GaAl2P2As (space group Imm2), (010) surface, 3.9 Å film by DFT (PBEsol) → electron affinity χ 3.73 eV